initially clean asymmetric-dimer Si(100)-p(2×2) with Br added to a coverage of 3.4 × 10¹⁴ atoms/cm², recoil ejection of Br from the surface, outermost Br atom with 1 Br-Si bond to the surface, 4.746 eV recoil along the outward surface normal, 1.18 nm² cell, 0 K, single trajectory by r2SCAN molecular dynamics → Br height change z(16.28 fs) − z(0) 0.53 Å, Br height change z(35.22 fs) − z(0) 1.06 Å, Br height change z(58.12 fs) − z(0) 1.58 Å, Br height change z(85.95 fs) − z(0) 2.05 Å, Br height change z(121.72 fs) − z(0) 2.52 Å, Br height change z(169.41 fs) − z(0) 3.02 Å